Compound & System & Theory & Remark & Result \\
\hline
clean (10-10) surface of GaN & Cl atom (in Cl3Si; bonded to Si; one of 2 alike) of reacted SiCl4 (split into Cl3Si (on Ga and N) and Cl (on Ga)), coverage 1.01 per nm² & r2SCAN ΔSCF on r2SCAN+rVV10 geometries & not checked against measurements; other products may be lower & core-level Cl 2p3/2 binding-energy shift (relative to Cl bonded to Si in gaseous SiCl4) -1.74 eV; initial-state part of the Cl 2p3/2 shift (relative to Cl bonded to Si in gaseous SiCl4) -0.37 eV; final-state (screening) part of the Cl 2p3/2 shift (relative to Cl bonded to Si in gaseous SiCl4) -1.37 eV \\
hydroxylated anatase TiO2 (001) facet with 4.7 singly coordinated OH groups per nm² & Cl atom (bonded to Ti; accepting an H bond from O; one of 2 alike) of intact adsorbed TiCl4, coverage 0.78 per nm² & r2SCAN ΔSCF on r2SCAN+rVV10 geometries & not checked against measurements; the real surface's full reconstruction is left out; a bond of the surface opens & core-level Cl 2p3/2 binding-energy shift (relative to Cl bonded to Ti in gaseous TiCl4) -1.74 eV; initial-state part of the Cl 2p3/2 shift (relative to Cl bonded to Ti in gaseous TiCl4) -0.57 eV; final-state (screening) part of the Cl 2p3/2 shift (relative to Cl bonded to Ti in gaseous TiCl4) -1.17 eV \\
bare NiSi(010), in the setting Pnma, whose b is the shortest axis & Cl atom (bonded to Si, and to Ni of the surface) of intact adsorbed SiMe2Cl2, coverage 0.89 per nm² & PBEsol ΔSCF on r2SCAN+rVV10 geometries & not checked against measurements; the thin slab distorts; the surface is metastable, as it has a lower form; at best metastable, as a reacted form is lower & core-level Cl 2p3/2 binding-energy shift (relative to Cl bonded to Si in gaseous SiMe2Cl2, after adding the adsorbate-free surface's work function) -0.74 eV \\
bare diamond(100), with symmetric dimers (2×1) & Cl atom (in Cl3Si; bonded to Si; one of 3 alike) of reacted SiCl4 (split into Cl3Si (on C) and Cl (on C)), coverage 0.99 per nm² & PBEsol ΔSCF on r2SCAN+rVV10 geometries & not checked against measurements; other products may be lower & core-level Cl 2p3/2 binding-energy shift (relative to Cl bonded to Si in gaseous SiCl4) -1.45 eV \\
amorphous HfO2 with a surface OH density of 6.7 nm⁻² & Cl atom (in CH3Cl2Si; bonded to Si; one of 2 alike) of reacted SiMeCl3 (split into CH3Cl2Si (on O) and Cl (on Hf)), coverage 0.84 per nm² & r2SCAN ΔSCF on r2SCAN+rVV10 geometries & not checked against measurements; one small patch, and a learned potential made the glass; other products may be lower & core-level Cl 2p3/2 binding-energy shift (relative to Cl bonded to Si in gaseous SiMeCl3) -1.42 eV; initial-state part of the Cl 2p3/2 shift (relative to Cl bonded to Si in gaseous SiMeCl3) -0.51 eV; final-state (screening) part of the Cl 2p3/2 shift (relative to Cl bonded to Si in gaseous SiMeCl3) -0.91 eV \\
bare TiN(100) & Cl atom (bonded to Ti of the surface) of the adsorbed product of the step SiCl3* → SiCl2* + Cl* (earlier: Si2Cl6 dissociates at its bond to SiCl3; SiCl3 = trichlorosilyl), coverage 0.86 per nm² & RPBE ΔSCF on r2SCAN+rVV10 geometries & not checked against measurements; the program warned about the relaxation's electronic state; the product may have lower forms & core-level Cl 2p3/2 binding-energy shift (relative to Cl bonded to Si in gaseous Si2Cl6, after adding the adsorbate-free surface's work function) -5.83 eV \\
bare C54-TiSi2(001) & Cl atom (bonded to Ti of the surface; one of 2 alike) of reacted MoOCl4 (split into Cl2Mo (on Si and Ti), O (on Si and Ti) and 2 × Cl (on Ti)), coverage 0.64 per nm² & r2SCAN ΔSCF on r2SCAN+rVV10 geometries & not checked against measurements; the thin slab distorts; the surface is metastable, as it has a lower form; other products may be lower & core-level Cl 2p3/2 binding-energy shift (relative to Cl bonded to Mo in gaseous MoOCl4, after adding the adsorbate-free surface's work function) -4.11 eV; initial-state part of the Cl 2p3/2 shift (relative to Cl bonded to Mo in gaseous MoOCl4, after adding the adsorbate-free surface's work function) -2.07 eV; final-state (screening) part of the Cl 2p3/2 shift (relative to Cl bonded to Mo in gaseous MoOCl4, after adding the adsorbate-free surface's work function) -2.04 eV \\
amorphous Si2N2O with 1.7 NH2, 3.4 OH and 3.4 NH per nm² & Cl atom (bonded to Zr; one of 4 alike) of intact adsorbed ZrCl4, coverage 0.85 per nm² & HSE06 ΔSCF on r2SCAN+rVV10 geometries & not checked against measurements; one small patch, and a learned potential made the glass; the surface is metastable, as it has a lower form & core-level Cl 2p3/2 binding-energy shift (relative to Cl bonded to Zr in gaseous ZrCl4) -2.39 eV \\
bare Co(0001) & Cl atom (bonded to Al, and to Co of the surface; one of 3 alike) of intact adsorbed AlCl3, coverage 1.19 per nm² & RPBE ΔSCF on r2SCAN+rVV10 geometries & not checked against measurements; at best metastable, as a reacted form is lower & core-level Cl 2p3/2 binding-energy shift (relative to Cl bonded to Al in gaseous AlCl3, after adding the adsorbate-free surface's work function) -2.90 eV \\
bare β-Si3N4(10-10) & Cl atom (bonded to B, and to Si of the surface; one of 2 alike) of intact adsorbed BCl3, coverage 0.76 per nm² & HSE06 ΔSCF on r2SCAN+rVV10 geometries & not checked against measurements; at best metastable, as a reacted form is lower; a bond of the surface opens & core-level Cl 2p3/2 binding-energy shift (relative to Cl bonded to B in gaseous BCl3) 0.19 eV \\
OH-terminated m-ZrO2(-111) (4.5 bridging OH nm⁻²) & Cl atom (bonded to Si) of intact adsorbed SiCl4, coverage 0.75 per nm² & PBEsol ΔSCF on r2SCAN+rVV10 geometries & not checked against measurements; partly dissociated, with a bond stretched by over 18%; a bond of the surface opens & core-level Cl 2p3/2 binding-energy shift (relative to Cl bonded to Si in gaseous SiCl4) -3.39 eV \\
bare Si(111), with adatoms and rest atoms (2×2) & Cl atom (bonded to Si of the surface) of reacted SiMe3Cl (split into C3H9Si (on Si) and Cl (on Si)), coverage 0.65 per nm² & PBEsol ΔSCF on r2SCAN+rVV10 geometries & not checked against measurements; the real surface's full reconstruction is left out; other products may be lower & core-level Cl 2p3/2 binding-energy shift (relative to Cl bonded to Si in gaseous SiMe3Cl) -1.55 eV \\
clean, distorted cubic TaN(100) surface & Cl atom (in ClSi; bonded to Si, and to Ta of the surface) of reacted SiCl2 (split into ClSi (on N and Ta) and Cl (on Ta)), coverage 0.65 per nm² & PBEsol ΔSCF on r2SCAN+rVV10 geometries & not checked against measurements; the thin slab distorts; the surface is metastable, as it has a lower form; includes a rearrangement of the slab; the slab is probably too thin, so it may be 0.4 eV off; other products may be lower & core-level Cl 2p3/2 binding-energy shift (relative to Cl bonded to Si in gaseous SiCl2, after adding the adsorbate-free surface's work function) -3.22 eV \\
bare Ir(111) surface & Cl atom (in Cl3Ti; bonded to Ti, and to Ir of the surface; one of 2 alike) of the adsorbed product of the step TiCl4 → TiCl3* + Cl*, coverage 0.98 per nm² & PBEsol ΔSCF on r2SCAN+rVV10 geometries & not checked against measurements; the product may have lower forms & core-level Cl 2p3/2 binding-energy shift (relative to Cl bonded to Ti in gaseous TiCl4, after adding the adsorbate-free surface's work function) -1.73 eV \\
hydroxylated w-ZnO(0001) with a bridging OH coverage of 5.6 nm⁻² & Cl atom (in Cl2HSi; bonded to Si; Cl-Si 2.11 Å) of reacted SiHCl3 (split into Cl2HSi (on O) and Cl (on Zn)), coverage 0.92 per nm² & PBEsol ΔSCF on r2SCAN+rVV10 geometries & not checked against measurements; the slab has an unscreened polarization field; other products may be lower & core-level Cl 2p3/2 binding-energy shift (relative to Cl bonded to Si in gaseous SiHCl3) -3.30 eV \\
bare Pt(111) surface & Cl atom (bonded to Hf, and to Pt of the surface; one of 3 alike) of intact adsorbed HfCl4, coverage 0.94 per nm² & RPBE ΔSCF on r2SCAN+rVV10 geometries & not checked against measurements & core-level Cl 2p3/2 binding-energy shift (relative to Cl bonded to Hf in gaseous HfCl4, after adding the adsorbate-free surface's work function) -2.42 eV \\
α-cristobalite SiO2(101) with 4.9 single silanols per nm² & Cl atom (bonded to Nb; Cl-Nb 2.36 Å; one of 4 alike) of intact adsorbed NbCl5, coverage 0.61 per nm² & r2SCAN ΔSCF on r2SCAN+rVV10 geometries & not checked against measurements & core-level Cl 2p3/2 binding-energy shift (relative to Cl bonded to Nb in gaseous NbCl5, a mean over 5 such atoms) -1.16 eV; initial-state part of the Cl 2p3/2 shift (relative to Cl bonded to Nb in gaseous NbCl5, a mean over 5 such atoms) -0.53 eV; final-state (screening) part of the Cl 2p3/2 shift (relative to Cl bonded to Nb in gaseous NbCl5, a mean over 5 such atoms) -0.63 eV \\
hydroxylated α-Al2O3(0001) surface with 15.3 bridging OH groups per nm² & Cl atom (in Cl3Ta; bonded to Ta) of the adsorbed product of the step O-H* + O-TaCl4* → (O)2TaCl3* + HCl (earlier: TaCl5 binds at O-H and loses Cl as HCl), coverage 0.73 per nm² & HSE06 ΔSCF on r2SCAN+rVV10 geometries & not checked against measurements; the product may have lower forms & core-level Cl 2p3/2 binding-energy shift (relative to Cl bonded to Ta in gaseous TaCl5, a mean over 5 such atoms) -2.72 eV \\
bare W(110) & Cl atom (bonded to 3 W of the surface; one of 3 alike) of the adsorbed product of the step TiCl2* → TiCl* + Cl* (earlier: TiCl4 dissociates at its bond to Cl, then the fragment gives Cl to the face), coverage 0.88 per nm² & PBEsol ΔSCF on r2SCAN+rVV10 geometries & not checked against measurements; the product may have lower forms & core-level Cl 2p3/2 binding-energy shift (relative to Cl bonded to Ti in gaseous TiCl4, after adding the adsorbate-free surface's work function) -1.47 eV \\
hexagonal La2O3(0001) hydroxylated to 10.0 OH groups/nm² & Cl atom (bonded to 3 La of the surface) of reacted Cl2 (split into 2 × Cl (on La)), coverage 0.83 per nm² & PBEsol ΔSCF on r2SCAN+rVV10 geometries & not checked against measurements; one of several forms of this termination; the surface is metastable, as it has a lower form; other products may be lower; a little less sure, as it converged slowly & core-level Cl 2p3/2 binding-energy shift (relative to Cl bonded to Cl in gaseous Cl2) -5.83 eV \\
bare Rh(111) surface & Cl atom (bonded to 3 Rh of the surface) of the adsorbed product of the step MoOCl4 → MoOCl3* + Cl*, coverage 1.01 per nm² & RPBE ΔSCF on r2SCAN+rVV10 geometries & not checked against measurements; the product may have lower forms & core-level Cl 2p3/2 binding-energy shift (relative to Cl bonded to Mo in gaseous MoOCl4, after adding the adsorbate-free surface's work function) -2.13 eV \\
bare CoSi2(111) slab whose topmost trilayer is Si–Co–Si & Cl atom (bonded to Si and Co of the surface) of reacted TaCl5 (split into Cl3Ta (on Co and Si), Cl (on Si) and Cl (on Co and Si)), coverage 0.91 per nm² & r2SCAN ΔSCF on r2SCAN+rVV10 geometries & not checked against measurements; other products may be lower & core-level Cl 2p3/2 binding-energy shift (relative to Cl bonded to Ta in gaseous TaCl5, a mean over 5 such atoms, after adding the adsorbate-free surface's work function) -1.97 eV; initial-state part of the Cl 2p3/2 shift (relative to Cl bonded to Ta in gaseous TaCl5, a mean over 5 such atoms, after adding the adsorbate-free surface's work function) 0.54 eV; final-state (screening) part of the Cl 2p3/2 shift (relative to Cl bonded to Ta in gaseous TaCl5, a mean over 5 such atoms, after adding the adsorbate-free surface's work function) -2.51 eV \\
bixbyite (Ia-3) In2O3 with a hydroxylated (111) face carrying bridging OH at an areal density of 3.4 nm⁻² & Cl atom (in AlCl2; bonded to Al) of the adsorbed product of the step O-H* + AlCl3 → O-AlCl2* + HCl, coverage 0.56 per nm² & PBEsol ΔSCF on r2SCAN+rVV10 geometries & not checked against measurements; the product may have lower forms & core-level Cl 2p3/2 binding-energy shift (relative to Cl bonded to Al in gaseous AlCl3) -3.19 eV \\
clean (111) surface of Cu2O & Cl atom (in CH3AlCl; bonded to Al, and to Cu of the surface) of reacted AlMe2Cl (split into CH3AlCl (on Cu and O) and CH3O (with O from the slab, with no bond to the surface)), coverage 0.81 per nm² & r2SCAN ΔSCF on r2SCAN+rVV10 geometries & not checked against measurements; another termination may be more stable; the surface is metastable, as it has a lower form; other products may be lower & core-level Cl 2p3/2 binding-energy shift (relative to Cl bonded to Al in gaseous AlMe2Cl) -0.51 eV; initial-state part of the Cl 2p3/2 shift (relative to Cl bonded to Al in gaseous AlMe2Cl) 1.65 eV; final-state (screening) part of the Cl 2p3/2 shift (relative to Cl bonded to Al in gaseous AlMe2Cl) -2.16 eV \\